First-principles data

HfO$_2$, tetragonal, S.G. P42/nmc, cation sites 6.25% Mg and 6.25% W, σ = 0, single SQS configuration, Hf$_{28}$Mg$_2$W$_2$O$_{64}$ by HSE06 (remark: the same calculation in r2SCAN+rVV10 missed its lab check; the tetragonal cell is distorted, and is tetragonal only on average; linear only in small fields) → average clamped static dielectric constant 47.6, smallest principal component of the clamped static dielectric tensor 18.1, second-largest principal static permittivity at constant strain 42.6, greatest principal value of the static relative permittivity tensor at zero strain change 82.2
gaseous RhCp(CO)(N2), name: carbonyl(cyclopentadienyl)(dinitrogen)rhodium by binary-encounter-Bethe (BEB) theory on G0W0 levels//ωB97X-D3(BJ) (remark: not checked against measurements) → electron-impact ionization rate constant (Maxwellian EEDF, T$_e$ = 2 eV) 1.4e-15 m³/s, electron-impact ionization rate constant (Maxwellian EEDF, T$_e$ = 3 eV) 7.7e-15 m³/s, electron-impact ionization rate constant (Maxwellian EEDF, T$_e$ = 5 eV) 3.9e-14 m³/s, electron-impact ionization rate constant (Maxwellian EEDF, T$_e$ = 10 eV) 1.8e-13 m³/s
adsorbed H$_2$ on bare Ni(111), molecular adsorption, coverage 1.20 nm⁻² by vdW-DF2 (remark: the same calculation in r2SCAN+rVV10 missed its lab check; partly dissociated, with a bond stretched by over 18%; at best metastable, as a reacted form is lower in r2SCAN+rVV10) → E$_{ad}$ (negative values indicate attraction to the surface) 0.04 eV
In-Zn-O in the amorphous phase (In:Zn at. ratio 2:1), O atom (bonded to 3 In; 3.39 Å from the defect) at an O vacancy holding one H (charge +1; as H on metal; the missing O was bonded to 4 In; nearest metals In at 1.9 Å, In at 2.4 Å, In at 2.4 Å, In at 2.8 Å and Zn at 3.5 Å) by r2SCAN (remark: not checked against measurements; a learned potential made the glass; without the cell's charged background, about 0.2 eV higher per unit of positive charge; with the core hole its sign may differ) → initial-state ΔBE(O 1s) vs. the O mean in the defect-free film -0.13 eV, ΔE$_B$(O 1s, initial state) with respect to the same site in the defect-free cell 0.13 eV
ordered Hf$_{0.5}$Zr$_{0.5}$O$_2$ (space group Pc, monoclinic), vacancy-Sr pair (VO–SrHf), polar orthorhombic phase, Hf and Zr in alternate (001) planes, charge -2, on the O site with 2 Hf at 2.04 to 2.13 Å and 1 Zr at 2.17 Å, atom: Sr with 7 O at 2.34 to 2.96 Å, part of the defect by PBEsol ΔSCF on r²SCAN geometries (remark: such values missed their lab check, which had only other elements) → Sr 3d BE shift referenced to the strontium-on-hafnium defect with charge -2 0.17 eV
bare Cu(100) surface, ordered monolayer of the phosphonic acid C11H26NO3P (R-PO(OH)2 → RPO3H* + ½ H2, R = 11-aminoundecyl), 2-molecule cell, 4.51 molecules/nm² by rev-vdW-DF2 (remark: not checked against measurements) → per-molecule reaction energy ΔE$_r$ (from the uncoated surface and gaseous reactant, ΔE$_r$ < 0 favorable) -2.68 eV, reaction energy per unit area relative to the uncoated surface and gas-phase molecules (negative = favorable) -12.1 eV/nm², WF of the uncoated surface 4.81 eV
(0001)-oriented α-Al$_2$O$_3$ with a hydroxylated surface (15.3 bridging OH sites/nm²), band of the O-H stretch of OH bonded to two Al (mixed with the O-H stretch of weakly hydrogen-bonded OH bonded to two Al; one mode per cell) at the reacting site before the step O-H* + (O)2MoF4* → (O)3MoF3* + HF (earlier: MoF6 binds at O-H and loses F as HF, then the grafted group loses F as HF to another O-H), 1.4 nm² per periodic cell by PBEsol → d$_{avg}$ of the bonds involved in the stretching mode 0.973 Å
In-Zn-O in the amorphous phase (In:Zn at. ratio 5:1), In atom (bonded to 6 O; 3.23 Å from the defect) at an O vacancy holding two H (charge +2; as one H on metal and a hydroxyl; the missing O was bonded to 3 In; nearest metals In at 2.0 Å, In at 2.1 Å, In at 2.3 Å, Zn at 3.4 Å and In at 3.6 Å) by r2SCAN (remark: such values missed their lab check, which had only other elements; a learned potential made the glass) → ¹¹⁵In nuclear quadrupole coupling constant (C_Q) 103 MHz, asymmetry parameter of the nuclear quadrupole interaction 0.61
zircon-type ZrSiO$_4$, oxygen divacancy (VO–VO), charge -3, spin 1/2, about C1 symmetry, nucleus: O with 1 Si at 1.61 Å and 2 Zr at 2.18 to 2.42 Å, 3.73 Å from the atom with the most spin by HSE06 → principal component of A(¹⁷O) with the smallest absolute value -5.16 MHz, intermediate-magnitude principal value of the ¹⁷O hyperfine tensor -5.30 MHz, oxygen-17 hyperfine interaction tensor eigenvalue farthest from zero -8.49 MHz, core-polarisation term of the isotropic ¹⁷O HFCC 0.51 MHz
NiAl (space group Pm-3m), K on Ni's site, rich limits set by the pure elements or spontaneous vacancies, ignoring other compounds by RPBE on r²SCAN geometries (remark: not checked against measurements; may not be converged with the cell's size) → dissolution energy of K from bulk K (Ni-rich) 6.69 eV, dissolution energy of K from bulk K (Al-rich) 5.65 eV
amorphous In-Ga-Zn oxide (In:Ga:Zn = 10:1:1), O atom (bonded to 3 In and 1 Zn; 3.25 Å from the defect) at an O vacancy holding one H (charge +1; as H on metal; the missing O was bonded to 3 In and 1 Zn; nearest metals In at 2.2 Å, In at 2.3 Å, Zn at 2.7 Å, In at 2.7 Å and Zn at 3.6 Å) by r2SCAN (remark: such values missed their lab check; a learned potential made the glass) → nuclear quadrupole coupling constant C_Q of ¹⁷O 3.19 MHz, asymmetry parameter of the nuclear quadrupole interaction 0.19
bare rutile SnO2(110), ordered monolayer of the carboxylic acid C12H25NO2 (R-COOH → RCOO* + H*, R = 11-aminoundecyl, H* on a surface anion), 2.33 molecules per nm², 1 per cell by r²SCAN+rVV10 on rev-vdW-DF2 geometries (remark: this kind of calculation missed its lab check; sensitive to the slab's thickness; such changes were mostly too negative) → ΔΦ (vacuum level shift, no band bending) -2.55 eV
conversion of aqueous [Hg(CH$_3$N$_5$)(OH)(H$_2$O)$_2$]⁺ and CH$_2$N$_5$⁻ into dissolved [Hg(CH$_2$N$_5$)$_2$(H$_2$O)$_2$] plus H$_2$O, ligand, in any protonation state: 5-aminotetrazolate by r²SCAN-D4/SMD//B3LYP-D4 with no outer waters (remark: the same calculation in ωB97M-V/SMD missed its lab check; the method's mean absolute error on like measurements is 10.1 log units) → log10 of the complex formation constant at 25 °C 9.6
amorphous In-Ga-Zn oxide (In:Ga:Zn = 5:1:3), Zn atom (with a share of the trapped electrons; neighbours O at 1.98, 2.00 and 2.04 Å; nearest metal In at 2.58 Å; 2.99 Å from the defect) at interstitial H (charge -1; as a hydroxyl; nearest metals In at 2.5 Å, In at 2.6 Å, In at 2.6 Å, Ga at 2.7 Å and Zn at 3.0 Å) by HSE06 ΔSCF on r²SCAN geometries (remark: not checked against measurements; a learned potential made the glass; it may ionize in a larger cell; metals trap two of the electrons, and in HSE06 such forms are almost never as stable as charge +1; without the cell's charged background, about 0.2 eV higher per unit of positive charge) → Zn 2p core-level shift (CLS) from the mean Zn binding energy in the pristine film -0.18 eV
β-Ga2O3 (space group C2/m), vanadium (V, which isn't a vacancy) on Ga's site, charge 0, spin 1, on the Ga site with 6 O at a mean 2.00 Å, about Cs symmetry, nucleus: Ga with 4 O at 1.83 to 1.86 Å, 3.33 Å from the atom with the most spin, mean of 2 alike by HSE06 (remark: the isotropic part lacks core polarization) → isotropic hyperfine parameter a(⁶⁹Ga) 19.4 MHz, dipolar hyperfine coupling T(⁶⁹Ga) (A∥ = A$_{iso}$ + 2T) 1.00 MHz
vapor-phase protonolysis of Al(CH$_3$CH(CH$_3$)O)(CH$_3$)$_2$ with HI, yielding Al(CH$_3$CH(CH$_3$)O)(CH$_3$)I + CH$_4$ by transition-state theory with Eckart tunneling on CCSD(T)//ωB97X-D3(BJ) (remark: the same calculation in ωB97M-V missed its lab check on rates; its basis overbinds saddles with such heavy atoms, so the barrier is probably too low) → log10 of the high-pressure-limit rate constant (cm³ molecule⁻¹ s⁻¹) at 100 °C -16.9, log10 of the high-pressure-limit rate constant (cm³ molecule⁻¹ s⁻¹) at 200 °C -16.3, log10 of the high-pressure-limit rate constant (cm³ molecule⁻¹ s⁻¹) at 300 °C -15.8, log10 of the high-pressure-limit rate constant (cm³ molecule⁻¹ s⁻¹) at 400 °C -15.5